Calculated properties

* polar o-Hf0.5Zr0.5O2 co-doped on the cation sublattice with Y (6.25%) and Ta (6.25%), in-plane lattice fixed to the polar phase's (001) plane at +2% biaxial strain, most stable orientation of this phase, one Hf14Zr14Y2Ta2O64 special quasirandom structure: r²SCAN+rVV10 effective coordination number (ECN) of Ta 6.3, d_mean(Ta), bond length 2.043 Å, effective coordination number (ECN) of O 3.3, d_mean(O), bond length 2.142 Å